DFT results

(10-12)-oriented Cu2Nd14P6S7 surface (P63/mmc)
functional: r²SCAN
surface energy: 1.51 J/m2

ordered Zr0.5Ti0.5O2 (I41/a)
functional: DD-r²SCANH with spin-orbit coupling
excess of the least direct gap over the band gap by DD-r2SCANH: 0.15 eV

CuAgO2 (P2/m)
functional: r²SCAN+U
free path beyond which half of the heat is carried at 300 K by the Boltzmann equation in r2SCAN+U: 23.5 nm
share of the heat-carrying phonons' scattering that is by four-phonon collisions at 300 K by the Boltzmann equation in r2SCAN+U: 9.3 %

KV4O8 (I4/m)
functional: HSE06
formation energy: -2.59 eV/atom